Simulation summary

Calculations on NbZrGe2O8 in Pmm2 with MACE-MPA-0 (machine-learned potential) (remark: doubtful: it includes the strain energy of another functional's geometry) yield a formation energy of -2.25 eV/atom.

With LDA, we obtain for ZnIn₂SiO₆ in P-6m2 (remark: doubtful: it includes the strain energy of another functional's geometry) a formation energy of -2.02 eV/atom.

With LDA, we obtain for TaWS₂Se₂ in P3m1 (remark: doubtful: it includes the strain energy of another functional's geometry) a formation energy of -0.92 eV/atom.

With r²SCAN, we obtain for ordered Ga₀.₂₅Sc₀.₅In₀.₂₅N in P4/mmm (remark: doubtful: it includes the strain energy of another functional's geometry) a formation energy of -1.04 eV/atom.

With PBEsol, we obtain for Ba₂NiMoS₆ in Fm-3m a formation energy of -1.03 eV/atom.

With PW91, we obtain for Hf₄Ti₂CN₅ in P-3m1 a formation energy of -1.69 eV/atom.

Calculations on CaCuSnO₄ in I4mm with PBE+D3(BJ) yield a formation energy of -1.54 eV/atom.

With LDA, we obtain for ScY₂Al₂N₅ in C2/m a formation energy of -1.80 eV/atom.